HfAl2O5 with an amorphous structure, reaction Al-O + H2O → Al-OH + H-O of one molecule with one Al-O bond, at one 1.75 Å bond picked as typical, with the attacked Al bonded to 4 O, and the leaving O to 1 Al and 2 Hf at angles of 96° and 126° to the bond, with the molecule beside it, before it reacts by r2SCAN+rVV10 (remark: a learned potential made the glass; other bonds change too) → d(Al–O) between the attacked and leaving atoms 1.75 Å, internuclear distance r between the attacked aluminum and the oxygen of the attacking molecule 2.05 Å, interatomic distance between the reacting molecule's O and the migrating H 1.00 Å, interatomic distance between the departing O and the migrating H 2.49 Å
Al2O3 with an amorphous structure, reaction Al-O + H2S → Al-SH + H-O of one molecule with one Al-O bond, reactant complex, one representative bond of original length 1.82 Å between the attacked Al (bound to 5 O) and the leaving O (bound to 3 Al, at 118° and 132° to the bond) by r2SCAN+rVV10 (remark: a learned potential made the glass; other bonds change too) → d(Al–O) between the attacked and leaving atoms 1.90 Å, internuclear distance r between the attacked aluminum and the sulfur of the attacking molecule 2.54 Å, interatomic distance between the reacting molecule's S and the migrating H 1.34 Å, interatomic distance between the departing O and the migrating H 1.84 Å